Computed values

When Ag5Cu2Al7 in P-6m2 is calculated with HISS (remark: doubtful: differences from other cells or methods may come from unequal k-meshes, smearings or other settings), the density of electronic states g(E) within roughly 0.4 eV on either side of the Fermi level is 0.222 states/eV per atom. When Hf substituting for Ru in B2 VRu in Pm-3m (6.25% Hf) is calculated with HISS, the density of electronic states g(E) within roughly 0.4 eV on either side of the Fermi level is 0.599 states/eV per atom. We ran r2SCAN meta-GGA on a neutral vacant O site (next to 3 Si and 1 Zn) in Zn2Si3O8 in C2/m (39-atom cell, from the pure elements) and found that its defect formation enthalpy ΔH_f is 6.31 eV. We ran r2SCAN meta-GGA on the SnLiBr3 (010) surface in P2_1/m (8.6 Å film) and found that its E_vac − E_CBM is 3.02 eV. We ran HSE06 hybrid DFT on a Zr substitutional on Y in MnY2S4 in I4_1/amd (1 in 8) (remark: doubtful: the moment doesn't fit the electron count, so bands are partly filled on this k-mesh) and found that its theoretical largest spacing between adjacent energy levels near the Fermi level is 1.762 eV, its theoretical gap between the highest occupied and lowest unoccupied levels is 0.000 eV, its cell spin magnetic moment is 19.5 μ_B and its highest spin magnetic moment among all atomic sites is 4.497 μ_B. We ran PET-OMat-S (machine-learned potential) on a neutral vacant Ca site (site 1 of 2) in AuPt5Ca8 in I-4 (28-atom cell, from the pure elements) and found that its defect formation enthalpy ΔH_f is 1.65 eV. We ran rSCAN on a neutral Si-on-Cr antisite defect (site 2 of 2) in MnCr5Si2 in P-4m2 (32-atom cell, from the pure elements) (remark: doubtful: it includes the strain energy of another functional's geometry) and found that its defect formation enthalpy ΔH_f is 0.72 eV. When SnNiNb in F-43m is calculated with DFT (PBEsol), the B_0 is 159 GPa. When a neutral vacant Rh site in Rh3ScB4 in P6_3/m (32-atom cell) is calculated with mBEEF, the density of electronic states g(E) within roughly 0.4 eV on either side of the Fermi level is 0.230 states/eV per atom. When TaNbW2 in F-43m is calculated with r2SCAN meta-GGA, the unit cell dimension a is 6.445 angstrom. When the ordered PbS0.25Se0.75 (010) surface in C2/m (10.7 Å film) is calculated with DFT-LDA, the workfunction is 4.58 eV. When wolframite-type GaTaO4 in P2/c is calculated with SevenNet-0+D3(BJ) (machine-learned potential), the softest optical mode frequency at q = 0 (negative if unstable) is 106.6 cm-1. We ran r2SCAN meta-GGA on a Sb substitutional on Si in L21 FeCo2Si (1 in 8) and found that its cell spin magnetic moment is 48.79 μ_B and its highest spin magnetic moment among all atomic sites is 3.170 μ_B. When a neutral Cs vacancy in Cs2V5O13 in I4mm (40-atom cell) is calculated with HSE12s, the theoretical largest spacing between adjacent energy levels near the Fermi level is 1.290 eV, the theoretical gap between the highest occupied and lowest unoccupied levels is 0.438 eV, the cell spin magnetic moment is 1 μ_B and the highest spin magnetic moment among all atomic sites is 0.729 μ_B. We ran r2SCAN meta-GGA on AuRbS2 in P4/mbm (remark: doubtful) and found that its reciprocal of the direction-averaged inverse hole effective mass is 1.002 m_0. When the Sr2OTe (110) surface in Cmcm (16.2 Å film) is calculated with vdW-DF-cx, the E_vac − E_VBM is 4.42 eV.